First-principles data

Ti2Ni2RhIrGa2 in P-4m2, no. 115, Mössbauer signal from 193Ir nuclei
functional: r²SCAN
isomer shift against Ir metal (Ir): 0.98 mm/s

La4IrTeS2 in P2/m, 193Ir Mössbauer spectrum
functional: r²SCAN+rVV10
isomer shift against Ir metal (Ir): 3.42 mm/s

LaIrAuAl5 in Imm2, no. 44, Mössbauer signal from 193Ir nuclei
functional: r²SCAN
isomer shift against Ir metal (Ir): 1.00 mm/s

ZrFeIr4Zn2 in P4/mmm, 193Ir Mössbauer spectrum
functional: r²SCAN
isomer shift against Ir metal (Ir): -0.34 mm/s

BaFeIrAs2 in I-4m2, no. 119, Mössbauer signal from 193Ir nuclei
functional: r²SCAN
isomer shift against Ir metal (Ir): -0.55 mm/s

RhIr in R-3m, no. 166, Mössbauer signal from 193Ir nuclei
functional: r²SCAN
isomer shift against Ir metal (Ir): 0.43 mm/s

Co5IrTe12 in C2/m, no. 12, Mössbauer signal from 193Ir nuclei
functional: r²SCAN+rVV10
isomer shift against Ir metal (Ir): -0.34 mm/s

Y6IrBi2 in P-62m, no. 189, Mössbauer signal from 193Ir nuclei
functional: r²SCAN+rVV10
isomer shift against Ir metal (Ir): 2.08 mm/s

NiIrSb6 in C2/m, no. 12, Mössbauer signal from 193Ir nuclei
functional: r²SCAN+rVV10
isomer shift against Ir metal (Ir): -0.34 mm/s

YTiIr2Ga in I-4m2, no. 119, Mössbauer signal from 193Ir nuclei
functional: r²SCAN
isomer shift against Ir metal (Ir): 1.92 mm/s

TaFeIrAl in F-43m, 193Ir Mössbauer spectrum
functional: r²SCAN
isomer shift against Ir metal (Ir): 1.23 mm/s

Zr4IrGa in P4/mcc, 193Ir Mössbauer spectrum
functional: r²SCAN
isomer shift against Ir metal (Ir): 2.37 mm/s